Crystal	Space group	Method	ΔEf [eV per atom]
NbVSi	No. 62	r²SCAN	-0.71
C₁₂H₉ClN₄OS	No. 2	r2SCAN+rVV10	-0.08
La₂Au₃Ge	No. 25	r²SCAN	-0.90
Pu3BrCl7	P3m1	r2SCAN+rVV10	-2.31
Ba₃Nb₂S₇	No. 139	r2SCAN+rVV10	-1.87
CaAlSnH	No. 156	r²SCAN	-0.45
BaMg2Ag	R3m	r²SCAN	-0.12
LaRh₂Ga₂	No. 139	r²SCAN	-0.90